Calculated properties

| Crystal | Symmetry | Case | experiment | Method | Remark | Result |
|---|---|---|---|---|---|---|
| orthorhombic MnTeMoO6 | P21212, #18 | 2D sheet, 1-layer slab | - | HSE06 | not the ground state | ionization potential (IP) 7.51 eV |
| tetragonal Sc2BaAs2 | I4/mmm, #139 | - | - | r2SCAN | - | calculated VBM–CBM gap 0.00 eV |
| reidite (ZrSiO4) | I41/a | Ge substituting for Si, 1 in 8 | undoped ZrSiO4 (amorphous): band gap 6.0 eV | WC | - | calculated largest gap near EF 4.097 eV; calculated occupied-unoccupied gap 4.097 eV |
| InAl4As2Sb3 | Cm | - | - | PBEsol | doubtful | effective mass of electrons 0.25 mₑ |
| PdAuAgCu | P4mm | - | - | LDA | - | DOS within ~0.2 eV of EF 0.304 states/eV per atom; Fermi-surface average of vF 8.682 10⁵ m/s |
| triclinic Ga8Se3S5 | P1, #1 | Cl atom occupying a Se lattice site (site 1 of 3), 1 out of 6 | - | r2SCAN+D3(BJ) | - | substitution energy 0.76 eV |
| K2SiH6 | P-3m1 | (11-20) surface, 7.9 Å film | - | r2SCAN+D4 | doubtful: it includes the strain energy of another functional's geometry | surface energy γ 0.50 J m⁻² |
| orthorhombic VMgO3 | Cmcm, #63 | Ge atom occupying a Mg lattice site, 1 out of 8 | - | r2SCAN+D3(BJ)-ATM | - | total spin magnetic moment of the cell 8 μ_B; largest on-site spin moment 0.817 μ_B |
| monoclinic Ti3SiO8 | Pm, #6 | neutral O vacancy (site 4 of 8), 24-atom simulation cell | - | optB86b-vdW+U | - | total spin magnetic moment of the cell 2 μ_B; largest on-site spin moment 0.816 μ_B |
| tetragonal NiPt4 | I4/m, #87 | neutral interstitial O atom, 30-atom supercell, Pt-rich conditions | - | PBEsol | - | ΔEf 2.34 eV |
| tetragonal ZnCo2Ge | P4/mmm, #123 | - | - | PBEsol | - | mean atomic volume 11.4 Å3/atom |
| orthorhombic Mo2W5Ta | Pbam, #55 | - | - | TM | - | DOS within ~0.4 eV of EF 0.442 states/eV per atom |